First-principles data

Within VASP (PBEsol, Makov-Payne), threefold-coordinated oxygen vacancy adjacent to Ta and La in HfO2 at Δμ(O) = −2.5 eV (remark: Fermi level 2 eV below the conduction edge) is found to have a formation energy of 2.48 eV.